DFT results

a-InGaZnO$_{4}$ (low density, 5.24 g/cc), Zn atom (bonded to 4 O; 3.49 Å from the defect) at an O vacancy (charge 0; the missing O was bonded to 1 In, 1 Ga and 1 Zn; nearest metals In at 1.4 Å, Ga at 1.4 Å, Zn at 2.6 Å, Zn at 3.4 Å and Zn at 3.5 Å)
functional: LAK on r2SCAN geometries
remark: such values missed their lab check; a learned potential made the glass
quadrupole coupling C_Q of ⁶⁷Zn: -22.5 MHz